Simulation summary

the gas-phase reaction BCl2(NEtMe) → BHCl2 + MeN=CHMe was studied in ωB97M(2)//PBE0-D3(BJ) (remark: not checked against measurements), where its enthalpy of activation, ΔH‡, at T = 298 K for one step equals 248.1 kJ mol⁻¹. the protonolysis reaction TiI₄ + (CH₃)₃CNH₂ → Ti((CH₃)₃CNH)I3 + HI in the gas phase was studied in r2SCAN-D4//ωB97X-D3(BJ) (remark: the same calculation in ωB97M-V missed its lab check on activation energies), where its activation enthalpy at 298 K relative to the separated reactants on the singlet surface equals 35.2 kJ mol⁻¹. Within PBE0-D3(BJ), the gas-phase reaction Al(NEt2)3 + H2O → Al(NEt2)2(OH) + HNEt2 (remark: not checked against measurements; the saddle lies below the separated products; the reactants first form a complex; the barrier from the reactants' complex may be much higher) is found to have a one-step barrier height in enthalpy at 298 K with respect to the free reactants of -63.6 kJ mol⁻¹ and a ΔS^‡ of the elementary step at 298 K and 1 bar, vs. separated reactants of -168 J/(mol K). Within ωB97M-V//PBE0-D3(BJ), the gas-phase reaction Zr(NHMe)(NMe2)3 → ZrH(NMe2)3 + HN=CH2 (remark: not checked against measurements; the saddle lies below the separated products) is found to have an enthalpy of activation, ΔH‡, at T = 298 K for one step of 169.8 kJ mol⁻¹, a Gibbs free energy of activation at 298 K and 1 bar (one step) of 176 kJ mol⁻¹, a Gibbs free energy of activation at 500 K and 1 bar (one step) of 178 kJ mol⁻¹ and a Gibbs free energy of activation at 700 K and 1 bar (one step) of 181 kJ mol⁻¹. Within r2SCAN-D4//ωB97X-D3(BJ), the exchange reaction Co(CH₂CHCH₂)(CO)₃(g) + SiH₂Cl₂(g) → CoH(CO)₃(g) + SiHCl₂CH₂CHCH₂(g) (remark: not checked against measurements; part of the path wasn't followed, so the barrier may be higher) is found to have an activation enthalpy at 298 K relative to the separated reactants on the singlet surface of 111.3 kJ mol⁻¹. the gas-phase reaction SiCl3(CH2CH2CH3) + cyclo[CH2SiH2CH2SiH2] → SiCl2(CH2CH2CH3)(CH2SiH2CH2SiH2Cl) (second reactant: a molecular model of a carbosilane ring of two Si; surface modeled: a low-k organosilicate) was studied in ωB97M-V//ωB97X-D3(BJ) (remark: not checked against measurements), where its activation enthalpy at 298 K relative to the separated reactants on the singlet surface equals 170.2 kJ mol⁻¹. Within PBE0-D3(BJ)//ωB97X-D3(BJ), NbCl₅ + CH₃ → NbCl₄ + CH₃Cl (abstraction, gas phase) (remark: the same calculation in ωB97M-V missed its lab check on activation energies) is found to have a doublet TS enthalpy relative to isolated reactants (T = 298 K) of 6.5 kJ mol⁻¹. the gas-phase silylation TaF5 + Si2H6 → Ta(SiH3)F4 + SiH3F was studied in ωB97M-V//ωB97X-D3(BJ) (remark: not checked against measurements), where its activation enthalpy at 298 K relative to the separated reactants on the singlet surface equals 101.5 kJ mol⁻¹. Within r2SCAN-D4//PBE0-D3(BJ), the gas-phase reaction Si3H8 → SiH3SiSiH3 + H2 (remark: the same calculation in ωB97M-V missed its lab check on main-group barriers; the saddle lies below the separated products) is found to have a ΔH‡ at 298 K for one step of 188.5 kJ mol⁻¹. the gas-phase reaction Si(NMe2)3(OMe) → SiH(NMe2)3 + HCHO was studied in ωB97M-V//PBE0-D3(BJ) (remark: not checked against measurements), where its enthalpy of activation, ΔH‡, at T = 298 K for one step equals 312.5 kJ mol⁻¹, its Gibbs free energy of activation at 298 K and 1 bar (one step) equals 318 kJ mol⁻¹, its Gibbs free energy of activation at 500 K and 1 bar (one step) equals 321 kJ mol⁻¹ and its Gibbs free energy of activation at 700 K and 1 bar (one step) equals 323 kJ mol⁻¹. Within r2SCAN+rVV10//PBE0-D3(BJ), the gas-phase reaction Nb((CH3)3CN)(N(CH3)2)3 → NbH((CH3)3CN)(N(CH3)2)2 + CH3NCH2 (remark: the same calculation in ωB97M-V missed its lab check on main-group barriers; the saddle lies below the separated products) is found to have a ΔH‡ at 298 K for one step of 171.8 kJ mol⁻¹. Within ωB97M(2)//PBE0-D3(BJ), the gas-phase reaction cyclo[C(CH2CH3)CH2CH2CH2CH2CH] → cyclo[C(CH2CH3)CHCH2CH2CHCH] + H2 (remark: the same calculation in ωB97M-V missed its lab check on main-group barriers) is found to have a ΔH‡ at 298 K for one step of 264.0 kJ mol⁻¹. Within CCSD(T)//ωB97X-D3(BJ), the gas-phase ligand exchange SiH(CH3)3 + SiH2Cl2 → SiCl(CH3)3 + SiH3Cl (remark: not checked against measurements) is found to have an activation enthalpy at 298 K relative to the separated reactants on the singlet surface of 154.5 kJ mol⁻¹. Rh(CH₂CHCH₂)₃ + HCOOH → Rh(CH₂CHCH₂)₂(HCOO) + CH₃CHCH₂ (gas-phase protonolysis) was studied in PBE0-D3(BJ)//ωB97X-D3(BJ) (remark: the same calculation in ωB97M-V missed its lab check on activation energies; part of the path wasn't followed, so the barrier may be higher), where its activation enthalpy at 298 K relative to the separated reactants on the singlet surface equals 49.1 kJ mol⁻¹. the gas-phase reaction MoCl5 + Si(OH)2(OSiH3)2 → Mo(OSi(OH)(OSiH3)2)Cl4 + HCl (second reactant: a molecular model of a geminal silanol; surface modeled: silica) was studied in r2SCAN-D4//ωB97X-D3(BJ) (remark: not checked against measurements), where its doublet TS enthalpy relative to isolated reactants (T = 298 K) equals -14.8 kJ mol⁻¹. the gas-phase reaction HfCpCl3 + C6H5OH → Hf(OC6H5)Cl3 + CpH (second reactant: a molecular model of a phenolic hydroxyl; surface modeled: an oxidised carbon mask, or a resist) was studied in PW6B95-D3(BJ)//ωB97X-D3(BJ) (remark: not checked against measurements), where its activation enthalpy at 298 K relative to the separated reactants on the singlet surface equals 84.2 kJ mol⁻¹.